First-principles data

Calculations on TaCl5 on Si0.5Ge0.5(100) with Si–OH and Ge–H on every dimer, arranged on alternate sides of the row (coverage 0.82 per nm², intact) with ωB97M-V//r2SCAN+rVV10 (remark: not checked against measurements; one random arrangement of the alloy) yield an adsorption energy (negative if bound) of -1.51 eV.
With rev-vdW-DF2, we obtain for Al(CH3CH(CH2)CH3)Cl2* on Al/Sc-terminated Al3Sc(111) (remark: this method missed its lab check) an adsorption energy E_ads (negative = bound) of -1.92 eV and an E_form using solid Al and CH4, HCl and H2 gases as references of -1.53 eV.
With RPA@PBEsol//r2SCAN+rVV10, we obtain for AlMe3 adsorbed on 4H-SiC(0001), with one OH on each top Si atom (coverage 1.02 per nm², intact) (remark: not checked against measurements; an idealized termination; counts from the monomer, though the vapour can be largely dimers) an adsorption energy (negative if bound) of -0.56 eV.
With HSE06-D3//r2SCAN+rVV10, we obtain for RuCp2 adsorbed on Si(111), with one Cl on each top Si atom (coverage 0.87 per nm², intact) (remark: not checked against measurements; the gap nearly closes, so it's sensitive to the cell and method) an adsorption energy (negative if bound) of -0.50 eV.
With r2SCAN+rVV10, we obtain for acetic acid adsorbed on bare Mo(110) (coverage 0.89 per nm², intact) (remark: this method missed its lab check) an adsorption energy (negative if bound) of -1.94 eV.
With ωB97M-V//r2SCAN+rVV10, we obtain for SiH3(NEt2) adsorbed on fluorinated monoclinic HfO2(-111), with 18.3 F per nm² (coverage 0.76 per nm², intact) (remark: not checked against measurements; the surface is metastable, as it has a lower form; a bond of the surface opens) an adsorption energy (negative if bound) of -0.85 eV.
With ωB97M-V//r2SCAN+rVV10, we obtain for LaCp3 adsorbed on α-cristobalite SiO2(101) with 4.9 single silanols per nm² (coverage 0.61 per nm², intact) (remark: the same calculation in r2SCAN+rVV10 missed its lab check) an adsorption energy (negative if bound) of -1.66 eV.
Calculations on benzotriazole adsorbed on amorphous Si3N4 with 4.3 NH2 and 4.3 NH per nm² (coverage 0.86 per nm², intact) with rev-vdW-DF2//r2SCAN+rVV10 (remark: not checked against measurements; one small patch, and a learned potential made the glass; the surface is metastable, as it has a lower form) yield an adsorption energy (negative if bound) of -0.99 eV.
With vdW-DF2, we obtain for SiMe3(OMe) adsorbed on bare TiN(100) (coverage 0.86 per nm², intact) (remark: the same calculation in r2SCAN+rVV10 missed its lab check) an adsorption energy (negative if bound) of -0.71 eV.
With r2SCAN+rVV10, we obtain for GaCl3 adsorbed on bare CoSi2(111), ending in a Si-Co-Si trilayer (coverage 0.91 per nm², intact) (remark: not checked against measurements; partly dissociated, with a bond stretched by over 18%; counts from the monomer, though the vapour can be largely dimers; at best metastable, as a reacted form is lower in r2SCAN+rVV10) an adsorption energy (negative if bound) of -2.27 eV.
With optB88-vdW//rev-vdW-DF2, we obtain for Ni(acac)2 adsorbed on Ni/Si-terminated NiSi(111) precovered with 1.3 acac per nm² (1.54 nm² cell, acac: acetylacetonate) (remark: the same calculation in rev-vdW-DF2 missed its lab check on clean surfaces) an adsorption energy E_ads (negative = bound) of -2.14 eV.
With ωB97M-V//r2SCAN+rVV10, we obtain for CF2 on an a-Al2O3 surface with an OH density of 7.2 nm⁻² (coverage 0.90 per nm², intact) (remark: not checked against measurements; one small patch, and a learned potential made the glass; the surface is metastable, as it has a lower form; at best metastable, as a reacted form is lower in r2SCAN+rVV10; a bond of the surface opens) an adsorption energy (negative if bound) of -1.08 eV.
With r2SCAN+rVV10, we obtain for ZrCp(NMe2)3 adsorbed on bare amorphous InGaZnO4 (coverage 0.86 per nm², intact) (remark: not checked against measurements; one small patch, and a learned potential made the glass; at best metastable, as a reacted form is lower in r2SCAN+rVV10) an adsorption energy (negative if bound) of -3.71 eV.
With RPA@PBEsol//r2SCAN+rVV10, we obtain for NH3/fluorinated rutile-TiO2(110) (F_t 5.2 nm⁻², F_br 5.2 nm⁻²) (coverage 0.87 per nm², intact) (remark: not checked against measurements; depends on the slab's thickness; the surface is metastable, as it has a lower form) an adsorption energy (negative if bound) of -0.76 eV.
With RPA@PBEsol//r2SCAN+rVV10, we obtain for WF6 on clean W(110) (coverage 0.88 per nm², intact) (remark: not checked against measurements; the RPA's k-mesh may be too coarse; at best metastable, as a reacted form is lower in r2SCAN+rVV10) an adsorption energy (negative if bound) of -1.66 eV.
Calculations on Ru(0001) with adsorbed cyclo-C(CH2)CHCHCHCH with rev-vdW-DF2 (remark: this method missed its lab check) yield an adsorption energy E_ads (negative = bound) of -3.81 eV and a ΔE_form (ref. CH4(g) and H2(g)) of 4.03 eV.
With rev-vdW-DF2, we obtain for H2O on Co(0001) (remark: this method missed its lab check) an adsorption energy E_ads (negative = bound) of -0.44 eV.
With rev-vdW-DF2, we obtain for Hhfac adsorbed on Ir(111) (Hhfac: hexafluoroacetylacetone (enol)) (remark: this method missed its lab check) an adsorption energy E_ads (negative = bound) of -1.72 eV and a ΔE_form (ref. H2O(g), CH4(g), HF(g), H2(g)) of 8.03 eV.
Calculations on OH on bare θ-TaN(0001) with an Ta outermost layer (coverage 1.12 per nm², intact) with RPA@PBEsol//r2SCAN+rVV10 (remark: not checked against measurements; the surface is metastable, as it has a lower form; at best metastable, as a reacted form is lower in r2SCAN+rVV10) yield an adsorption energy (negative if bound) of -5.22 eV.
Calculations on atomic Cl adsorbed on Rh(111) precovered with 6.0 N per nm² (1.01 nm² cell) with r2SCAN+rVV10//rev-vdW-DF2 (remark: the same calculation in rev-vdW-DF2 missed its lab check on clean surfaces; the layer has a lower arrangement that the search missed; the slab's lower magnetic state isn't used) yield an adsorption energy E_ads (negative = bound) of -3.27 eV and an adsorption energy penalty vs. the clean surface (positive = weaker binding) of 0.54 eV.